Calculated properties

DFT-HSE06 gives a vacancy of In in bixbyite In2O3 (Ia-3) (charge -2, spin 1/2, on the In site with 6 O at a mean 2.19 Å, about C1 symmetry, nucleus: In with 6 O at 2.13 to 2.23 Å, 4.71 Å from the atom with the most spin) (remark: this charge is never the stable one) an e²Qq/h of ¹¹⁵In of -100 MHz, an electric field gradient asymmetry parameter of 0.73, a site spin magnetisation (Voronoi-cell integration) of 0.000 electrons, a s-projected spin magnetization within the atom's PAW sphere of -0.001 electrons and an integrated d spin density inside the atomic PAW sphere of 0.001 electrons.
CCSD(T)//ωB97X-D3(BJ) gives the dipolar dissociation (DD) channel e⁻ + AsOCl3 → Cl⁻ + [AsOCl2]⁺ + e⁻ (gas phase) (remark: not checked against measurements) a thermochemical reaction threshold ΔE(0 K) of 8.83 eV.